Simulation summary

Within DFT (LDA), triclinic CH3N3O2Se (P-1) (2 GPa) is found to have a calculated band gap Eg of 3.35 eV. cubic In4Ag3CdLa4Mg4 (P-43m) was studied in DFT (PBEsol), where its volume equals 24.3 Å3/atom. Within DFT (PBEsol), Co2Pt7 (Fmmm) (remark: without LO-TO splitting) is found to have a highest optical phonon frequency at Γ of 222 cm-1. orthorhombic Fe3MnC4 (Pmm2) was studied in PET-OMat-S (machine-learned potential) (remark: without LO-TO splitting), where its highest optical phonon frequency at Γ equals 691 cm-1. trigonal CrCsS2O8 (P-3) was studied in DFT (PBEsol) (remark: doubtful), where its electron band mass equals 6.41 m_e. trigonal ordered Pb2ZnSe2.5Te0.5 (P3m1) was studied in DFT (r2SCAN), where its crystallographic density Dx equals 6.137 g/cm³, its average nearest-neighbour interatomic distance equals 2.728 Å, its unit cell dimension a equals 4.149 Å, its unit-cell parameter c equals 26.90 Å and its ⟨dNN⟩ (Pb site, 4-fold coordination) equals 3.028 Å. rhombohedral MoCr4 (R-3m) was studied in DFT (PBEsol), where its electronic density of states near the Fermi level (within about 0.2 eV) equals 0.717 states/eV per atom. tetragonal TiAl2BaO6 (P4/mmm) (fixed BaAl2HfO6 cell) was studied in DFT (r2SCAN), where its electron band mass equals 1.06 m_e. Within r2SCAN+SOC, orthorhombic BiTaLi6O8 (Fmm2) (uniaxial strain ∥ [010]: -3%) is found to have an electron band mass of 1.13 m_e. monoclinic Ni5Co (C2/m) (ε_biax = +2% in the (001) plane) was studied in optB88-vdW, where its electronic density of states near the Fermi level (within about 0.2 eV) equals 1.333 states/eV per atom, its spin polarisation near the Fermi level equals -75.98 % and its highest spin moment of any atom equals 1.693 μ_B. Within DFT (PBEsol), tetragonal Sn3NiBa (I4mm) is found to have an electronic density of states near the Fermi level (within about 0.2 eV) of 0.369 states/eV per atom. Within PET-OMat-S (machine-learned potential), tetragonal BiZrLu (P4/nmm) is found to have a ΔHf of -0.46 eV per atom. Mn2MoN (R3m) (-2% biaxial strain in the (11-20) plane) was studied in hybrid DFT (HSE06), where its calculated band gap Eg equals 0.00 eV. Within DFT (PBEsol), Hf3Sn2O10 (R-3m) is found to have a calculated band gap Eg of 2.43 eV. Within PET-OMat-S (machine-learned potential), tetragonal InBa5 (P4/mmm) (under uniaxial strain of +2% in the [100] direction, other dimensions fixed) is found to have a strain-induced change in total energy of 1.411 meV per atom and a uniaxial stress σ (positive in tension) of 0.397 GPa. Within DFT (PBEsol), cubic Mo3V (Fm-3m) (2.5 GPa) is found to have a power reflection coefficient at 589 nm of 57.34 %, an index of refraction at 589 nm of 3.627, a k at 589 nm of 3.549, an index of refraction at 193 nm of 0.762 and a k at 193 nm of 2.855. trigonal ordered Ba0.5Sr0.5Fe2O4 (P-31m) was studied in DFT (PBEsol) (remark: not the ground state), where its highest spin moment of any atom equals 3.878 μ_B. rhombohedral perovskite AlBiO3 (ε_biax = -1% in the (10-10) plane) was studied in DFT (PBEsol), where its electron band mass equals 0.39 m_e. Within optB88-vdW, rhombohedral TaZrHfTe6 (R3) is found to have a ΔHf of -0.66 eV per atom. tetragonal ordered Cd0.8Mg0.2Se (I-4) was studied in hybrid DFT (HSE06), where its volume equals 28.4 Å3/atom. rhombohedral ZnPdO2 (R-3m) (+3.6% shear, axes [1-100] and [0001]) was studied in DFT (r2SCAN), where its average nearest-neighbour interatomic distance equals 1.952 Å, its minimum first-shell distance around O equals 1.928 Å and its longest center-to-vertex distance in the O coordination polyhedron equals 2.055 Å. Within DFT (r2SCAN), rhombohedral ordered In0.2Ga0.8P0.2As0.8 (R3m) is found to have a hole conductivity effective mass (directional harmonic mean) of 0.149 m_e. orthorhombic Ni4FeRu (Pmmm) was studied in DFT (r2SCAN) (remark: doubtful: it includes the strain energy of another functional's geometry), where its ΔHf equals 0.03 eV per atom. Within hybrid DFT (HSE06), CoPtPd2 (I-4m2) is found to have a magnetization M of 0.82 μB per atom.